| crystal | symmetry | system | theory | remark | result |
|---|---|---|---|---|---|
| polar orthorhombic (Pca21) HfO2 | - | (111) film at -3% biaxial strain, uniform polarization reversal with oxygen crossing the cation planes, through Pbcm | HSE06 on r²SCAN+rVV10 geometries | - | calculated band-gap energy (at the transition state) 6.1 eV |
| normal O site near the interface of an amorphous HfO2 film on amorphous In3GaZn2O8 | - | 1.6 Å into the amorphous In3GaZn2O8 from interface 2, total charge +1, reaction: O-H → H on another O, sought towards the channel's middle | r²SCAN | one path at one site in one model; the reactants have a lower arrangement; not checked against measurements | forward activation energy 0.32 eV |
| gas-phase dissociation MoCpF → MoCp + F | - | - | r²SCAN-D4//ωB97X-D3(BJ) | not checked against measurements | bond dissociation energy at 0 K 6.48 eV |
| clean amorphous InGaZnO4 surface | - | Zn atom (in C2H5Zn; bonded to C, and to 2 O of the surface) of reacted ZnEt2 (split into C2H5Zn (on O) and C2H5 (on In)), coverage 0.86 per nm² | HSE06 ΔSCF on r²SCAN+rVV10 geometries | its lab check passed, but had no case like this; one small patch, and a learned potential made the glass; its calibration, in a metal, may not carry over; other products may be lower | Zn 2p3/2 core-level binding energy (CLBE, from the surface's pre-adsorption vacuum level, aligned to one measured peak) 1027.26 eV |
| an O vacancy near the interface of amorphous SiO2 on amorphous InGaZnO4 | - | 6.3 Å into the amorphous InGaZnO4 from interface 2, at a site bonded to 2 In + 2 Zn | HSE06 | one site in one model; shallow levels aren't counted; a lower structure may be missing | stable charge state across the a-InGaZnO4 band gap 2 e |
| porous organosilicate glass (SiCOH) with a CH3:Si ratio of 2:3 (Si27C18O45H54 model) | - | reaction Si-O + H2O → Si-OH + H-O of one molecule with one Si-O bond, at one 1.61 Å bond picked for a low transition state, with the attacked Si bonded to 4 O, and the leaving O to 2 Si at an angle of 148° to the bond | r²SCAN+rVV10 | the glass is a bond-switching model | zero-point energy correction to the pre-reaction complex energy (relative to the free gas and the empty glass) 0.08 eV; change in zero-point energy from the isolated gas molecule and empty glass to the transition state -0.01 eV; ZPVE contribution to the reaction energy ΔE_r (w.r.t. the gas-phase reactant and guest-free glass) 0.11 eV |
| gas-phase reaction e + LaHCl2 → LaHCl + Cl⁺ + 2e | - | - | r²SCAN-D4//ωB97X-D3(BJ) | not checked against measurements | reaction threshold energy from thermochemistry at 0 K 18.31 eV |
| surface reaction BCl2_ads → BCl_ads + Cl_ads on single-crystal Mo(321) | - | - | harmonic transition-state theory on optB88-vdW//rev-vdW-DF2 | the same calculation in rev-vdW-DF2 missed its lab check on barriers; no saddle, as the path falls straight to the products; a reactant or product has no intact minimum | log10 of the backward rate constant in site⁻¹ s⁻¹ at 300 °C and unit coverages -3.6 |
| 4H-silicon carbide | P63mc | O_C–F_i pair, 4H polytype, charge 0, spin 1/2, on the quasi-cubic site of C, about Cs symmetry, nucleus: F with 2 Si at 1.67 to 1.98 Å, part of the defect, 1.98 Å from the atom with the most spin | HSE06 | in a test radical the isotropic part was over 25% off the all-electron value | isotropic ¹⁹F hyperfine coupling constant 493 MHz; anisotropic hf coupling A_aniso of ¹⁹F (A∥ = A_iso + 2A_aniso) 8.36 MHz |
| Σ9 (114)[1-10] symmetric tilt grain boundary in diamond-cubic C | - | - | r²SCAN | a lower structure may exist | largest interstitial site radius, taken to the nearest atomic centre rather than the atom's surface 1.92 Å |
| bixbyite In2O3 | Ia-3 | Cu on In's site, on the In site with 6 O neighbours at a mean 2.18 Å, net spin 2 μB at charge 0 and 1 μB at charge -1, in a metastable form at charge -1 | r²SCAN | one charge would lose its carrier to a band; this method missed its lab check | (0/-) charge transition level above the VBM 1.69 eV; (0/-) charge transition level below the CBM -0.02 eV |
| bare AlN(10-10) | - | reaction SiMe3(NMe2) → SiMe3* + NMe2* (dissociative adsorption), 0.93 nm² cell | HSE06-D3(BJ)//r²SCAN+rVV10 | not checked against measurements | binding energy before reaction (negative if bound) -2.12 eV; energy change on going from the separated reactants to the product -2.99 eV |
| SbF + F channel of gas-phase SbF2 dissociation | - | - | r²SCAN-D4//ωB97X-D3(BJ) | not checked against measurements | bond dissociation energy at 0 K 4.53 eV |
| wurtzite GaN with Ca on 8.33% of the cation sites and Hf on 8.33% of the cation sites | - | (0001) film at -2% biaxial strain, one quasi-random Ga40Ca4Hf4N48 cell, single domain | r²SCAN+rVV10 | - | e33^clamped-ion -0.92 C/m2; internal-relaxation part of the piezoelectric stress coefficient e33 1.67 C/m2; clamped-ion elastic stiffness C33 433 GPa |
| amorphous Ta2O5 with 4.7 OH per square nanometre, following O-H* + MoO2Cl2 → O-MoO2Cl* + HCl | - | reaction MoO2Cl* + H2 → MoHOCl(OH)*, 1.27 nm² cell | r²SCAN+rVV10 | not checked against measurements; one patch of a glass that a learned potential made; the precursor's own reaction is doubtful; the reference surface relaxed to a lower form; the slab has a lower form | apparent activation energy relative to the separated reactants 1.43 eV; ΔE_rxn (separated reactants → adsorbed products) 0.22 eV |
| the C11b MoSi2(110) / 4 atomic planes of hcp Ti(0001) / C11b MoSi2(110) junction | - | listed from the bottom up, matched at 3:7:3 surface cells, strained by up to 0.6%, each crystal's close-packed rows turned from the last one's by 19° then 19° | r²SCAN | this method missed its lab check; an idealized interface | W_adh between Ti and the upper MoSi2 slab 4.00 J m⁻² |